Calculated properties

HoAl3 [#194]
functional: r2SCAN
remark: 4f moments left out
net magnetization: 0.00 Bohr magnetons per atom